Simulation summary

| formula | case | theory | remark | core-level Ga 2p3/2 binding-energy shift (relative to the substrate's own line) [eV] |
|---|---|---|---|---|
| β-phase Ga2O3 (010) facet with a hydroxyl layer of 5.8 terminally bound and 5.8 bridge-bonded OH per nm² | surface Ga atom (bonded to 5 O, and to F of the adsorbate; 1.9 Å below the adsorbate-free surface's top heavy atom; Ga-O 1.88 to 2.07 Å, Ga-adsorbate F 2.14 Å) beside intact adsorbed MoF6, coverage 0.73 per nm² | PBEsol ΔSCF on r²SCAN+rVV10 geometries | its lab check passed, but had no case like this; at best metastable, as a reacted form is lower; a bond of the surface opens | 0.10 |